Simulation summary

TaNi6Ga (P-6m2), neutral oxygen at an interstitial site (O_i), periodic cell with 24 atoms by SOGGA → density of electronic states g(E) within roughly 0.4 eV on either side of the Fermi level 0.588 states/eV per atom
Ni8PtSi3 (P1), near configuration by DFT-r2SCAN → density of electronic states g(E) within roughly 0.4 eV on either side of the Fermi level 0.684 states/eV per atom
Sc3ZrN4 (Cmmm) by DFT-r2SCAN → density of electronic states g(E) within roughly 0.4 eV on either side of the Fermi level 0.157 states/eV per atom
WMo2Al (P42/mmc), neutral Mo-on-Al antisite, 32-atom cell by DFT-HSE06 → density of electronic states g(E) within roughly 0.4 eV on either side of the Fermi level 0.406 states/eV per atom
Sn3Ge7Si2 (P3m1), aluminum dopant on a tin site (AlSn) (next to 1 Ge and 3 Sn), 1 out of 9 by DFT-r2SCAN (remark: doubtful) → density of electronic states g(E) within roughly 0.4 eV on either side of the Fermi level 0.084 states/eV per atom
PdAgCu4Sn2 (Pm), neutral antisite tin on the copper sublattice (SnCu) (site 1 of 4), periodic cell with 32 atoms by DFT-r2SCAN → density of electronic states g(E) within roughly 0.4 eV on either side of the Fermi level 0.265 states/eV per atom
Pd8As2P (C2/m) by DFT-r2SCAN → density of electronic states g(E) within roughly 0.4 eV on either side of the Fermi level 0.329 states/eV per atom
Ca6PdSb2 (P-62m), tin dopant on an antimony site (SnSb), 25% Sn doping by DFT-r2SCAN → density of electronic states g(E) within roughly 0.4 eV on either side of the Fermi level 0.609 states/eV per atom
TaMo3Se8 (Pm) by rVV10 → density of electronic states g(E) within roughly 0.4 eV on either side of the Fermi level 0.363 states/eV per atom
BaMgPt2Zn (I-4m2), iridium dopant on a platinum site (IrPt), 1 out of 10 by DFT-PBEsol → density of electronic states g(E) within roughly 0.4 eV on either side of the Fermi level 0.363 states/eV per atom
Mg3Au4Sn (Im-3m) by HISS → density of electronic states g(E) within roughly 0.4 eV on either side of the Fermi level 0.223 states/eV per atom
TiNb2Ru4Al (R-3m), neutral antisite titanium on the niobium sublattice (TiNb), periodic cell with 32 atoms by DFT-PBEsol → density of electronic states g(E) within roughly 0.4 eV on either side of the Fermi level 0.459 states/eV per atom
Sr2ZrAlO6 (Fm-3m) by r2SCAN+SOC → density of electronic states g(E) within roughly 0.4 eV on either side of the Fermi level 0.475 states/eV per atom
Ta3W (P4/mmm), Hf substituting for W, 1 in 8 by optB88-vdW → density of electronic states g(E) within roughly 0.4 eV on either side of the Fermi level 1.127 states/eV per atom
CuAuSn (F-43m), neutral antisite tin on the gold sublattice (SnAu), periodic cell with 24 atoms by WC → density of electronic states g(E) within roughly 0.4 eV on either side of the Fermi level 0.356 states/eV per atom
Cs2AgPbCl6 (Fm-3m) by vdW-DF3-opt1 → density of electronic states g(E) within roughly 0.4 eV on either side of the Fermi level 0.153 states/eV per atom
Rh7Ni2 (P-31m) by DFT-HSE06 → density of electronic states g(E) within roughly 0.4 eV on either side of the Fermi level 0.712 states/eV per atom, near-EF spin polarization 5.40 %, max. atomic spin moment ms 1.366 Bohr magnetons
Mg4CuO5 (I4/m) by DFT-PBEsol → density of electronic states g(E) within roughly 0.4 eV on either side of the Fermi level 0.290 states/eV per atom, near-EF spin polarization -29.61 %, max. atomic spin moment ms 0.260 Bohr magnetons
Sc5Si3 (P6_3/mcm), barium dopant on a scandium site (BaSc) (8-fold site), 1 out of 20 by DFT-HSE06 → density of electronic states g(E) within roughly 0.4 eV on either side of the Fermi level 0.415 states/eV per atom
Cu3AsS4 (P-43m), antimony dopant on a sulfur site (SbS), 1 out of 16 by DFT-HSE06 → density of electronic states g(E) within roughly 0.4 eV on either side of the Fermi level 0.196 states/eV per atom
Au7Cd3 (C2/m) by WC → density of electronic states g(E) within roughly 0.4 eV on either side of the Fermi level 0.289 states/eV per atom
ScRhAu2 (I4/mmm) by DFT-HSE06 → density of electronic states g(E) within roughly 0.4 eV on either side of the Fermi level 0.301 states/eV per atom
MoP (P3m1), calcium dopant on a molybdenum site (CaMo), 1 out of 18 by r2SCAN+SOC → density of electronic states g(E) within roughly 0.4 eV on either side of the Fermi level 0.396 states/eV per atom
Zr4Co7Ge6 (Im-3m), strontium dopant on a zirconium site (SrZr), 1 out of 8 by DFT-HSE06 (remark: doubtful: the average over energy may be far from the value at the Fermi level itself, and can even change the other way) → density of electronic states g(E) within roughly 0.4 eV on either side of the Fermi level 0.148 states/eV per atom